Simulation summary

r2SCAN predicts that neutral V_La in SrLaPt2P2 (strontium lanthanum platinum phosphide) [P-3m1, no. 164] (calculated in a cell of 24 atoms) has an average nearest-neighbor outward relaxation at the defect site of -0.007 Å and a maximum atomic displacement in the host lattice of 0.015 Å.